crystal	space group	case	functional	remark	E$_{surf}$ [J m⁻²]
(100)-oriented BaAg$_{2}$BSe$_{4}$ surface	I$\bar{4}$2m, No. 121	film 13.6 angstroms in thickness	r2SCAN	-	0.42
(001)-oriented Ni$_{3}$P surface	Cmcm, No. 63	film 16.4 angstroms in thickness	PBEsol	-	2.26
(010)-oriented V$_{2}$Se$_{3}$ surface	P2$_{1}$/m, No. 11	film 11.4 angstroms in thickness	r2SCAN	-	0.67
(10$\bar{1}$0)-oriented PdAu$_{3}$Cu$_{2}$In$_{3}$ surface	P$\bar{6}$2m, No. 189	film 19.8 angstroms in thickness	PBEsol	-	1.10
HfTaSi2C4	P3m1	(11-20) surface, 8.1 Å film	r2SCAN+SOC	doubtful: it includes the strain energy of another functional's geometry	1.74
(100)-oriented Mg$_{5}$Sc$_{3}$ surface	I4/mmm, No. 139	film 12.6 angstroms in thickness	LDA	doubtful: it includes the strain energy of another functional's geometry	1.21
(001)-oriented KHgSe surface	C2/m, No. 12	film 21.7 angstroms in thickness	LDA	doubtful: it includes the strain energy of another functional's geometry	0.20
(110)-oriented WPtAu surface	P4/nmm, No. 129	film 9.8 angstroms in thickness	HSE06	doubtful: it includes the strain energy of another functional's geometry	2.34